First-principles data

compound & symmetry & case & functional & result \\
\hline
triclinic Ga$_{5}$HfMg$_{2}$ & P$\bar{1}$ & neutral V$_{\mathrm{Hf}}$ center, 32-atom cell & r2SCAN+SOC & electronic density of states near the Fermi level (within about 0.4 eV) 0.344 states/eV per atom \\
MoNbW$_{2}$ & - & (010) thin film, about 9 Å thick (on the ordered crystal's own axes), with Co for the outermost Mo & HSE06 & calculated E$_{gap}$ 0.00 eV \\
Mg4In4Sn & I4/mmm & - & PBEsol & average volume per atom 23.2 Å^3/atom \\
rhombohedral PbSe$_{2}$Sn (11$\bar{2}$0) surface & R$\bar{3}$m & 6.4 Å film & LDA & electron affinity χ 4.40 eV \\